DFT results

Compound & Symmetry & Theory & Result \\
\hline
RbZnScSe$_3$ & Cmcm & r²SCAN+rVV10 & V$_{zz}$ at the Rb nucleus 2.56 ×10²¹ V/m²; EFG asymmetry (Rb) 0.29; magnitude of e²qQ/h at the Rb site 8.25 MHz; highest Rb NQR frequency 4.19 MHz; V$_{zz}$ at the Zn nucleus -2.84 ×10²¹ V/m²; EFG asymmetry (Zn) 0.35 \\
hexagonal dilithium peroxide & - & DFT (r2SCAN) & V$_{zz}$ at the O nucleus 30.7 ×10²¹ V/m²; EFG asymmetry (O) 0.00; magnitude of e²qQ/h at the O site 19.0 MHz; highest O NQR frequency 5.70 MHz \\
MgIr$_6$Al$_5$ & Immm & DFT (r2SCAN) & V$_{zz}$ at the Mg nucleus -0.10 ×10²¹ V/m²; EFG asymmetry (Mg) 0.88; magnitude of e²qQ/h at the Mg site 0.464 MHz; highest Mg NQR frequency 0.125 MHz \\
Rb$_2$Cu$_2$TiS$_4$ & P4$_2$/mcm & DFT (r2SCAN) & V$_{zz}$ at the S nucleus 5.22 ×10²¹ V/m²; EFG asymmetry (S) 0.46; magnitude of e²qQ/h at the S site 8.76 MHz; highest S NQR frequency 4.53 MHz \\
PtPTe & Pbcn & r²SCAN+rVV10 & V$_{zz}$ at the P nucleus -6.80 ×10²¹ V/m²; EFG asymmetry (P) 0.90; V$_{zz}$ at the Te nucleus -39.4 ×10²¹ V/m²; EFG asymmetry (Te) 0.98 \\
Ba2Ag4In3Ga & P-4m2 & DFT (r2SCAN) & V$_{zz}$ at the Ba nucleus 1.39 ×10²¹ V/m²; EFG asymmetry (Ba) 0.33; magnitude of e²qQ/h at the Ba site 7.95 MHz; highest Ba NQR frequency 4.04 MHz; V$_{zz}$ at the Ga nucleus -3.21 ×10²¹ V/m²; EFG asymmetry (Ga) 0.00 \\
GeRuSe & Pmn21 & DFT (r2SCAN) & V$_{zz}$ at the Ge nucleus -23.4 ×10²¹ V/m²; EFG asymmetry (Ge) 0.12; magnitude of e²qQ/h at the Ge site 111 MHz; highest Ge NQR frequency 18.5 MHz; V$_{zz}$ at the Ru nucleus 14.2 ×10²¹ V/m²; EFG asymmetry (Ru) 0.90 \\
Pr$_3$NbO$_4$Cl$_6$ & P6$_3$/m & DFT (r2SCAN) & V$_{zz}$ at the Nb nucleus -3.79 ×10²¹ V/m²; EFG asymmetry (Nb) 0.00; magnitude of e²qQ/h at the Nb site 29.3 MHz; highest Nb NQR frequency 4.89 MHz \\
CaZnGeO$_4$ & Cmcm & DFT (r2SCAN) & V$_{zz}$ at the Ca nucleus 2.37 ×10²¹ V/m²; EFG asymmetry (Ca) 0.78; magnitude of e²qQ/h at the Ca site 2.33 MHz; highest Ca NQR frequency 0.468 MHz; V$_{zz}$ at the Zn nucleus -6.68 ×10²¹ V/m²; EFG asymmetry (Zn) 0.88 \\
Tl$_2$HfBr$_4$Cl$_2$ & C2/m & r²SCAN+rVV10 & V$_{zz}$ at the Br nucleus 9.39 ×10²¹ V/m²; EFG asymmetry (Br) 0.51; magnitude of e²qQ/h at the Br site 70.1 MHz; highest Br NQR frequency 36.5 MHz; V$_{zz}$ at the Cl nucleus 3.95 ×10²¹ V/m²; EFG asymmetry (Cl) 0.04 \\
SrCrZr2N4 & Cmcm & DFT (r2SCAN) & V$_{zz}$ at the Sr nucleus -4.71 ×10²¹ V/m²; EFG asymmetry (Sr) 0.59; magnitude of e²qQ/h at the Sr site 34.7 MHz; highest Sr NQR frequency 5.62 MHz; V$_{zz}$ at the Cr nucleus -2.94 ×10²¹ V/m²; EFG asymmetry (Cr) 0.12 \\
Sc4Zn & I4/mmm & DFT (r2SCAN) & V$_{zz}$ at the Zn nucleus -1.04 ×10²¹ V/m²; EFG asymmetry (Zn) 0.00; magnitude of e²qQ/h at the Zn site 3.06 MHz; highest Zn NQR frequency 0.919 MHz \\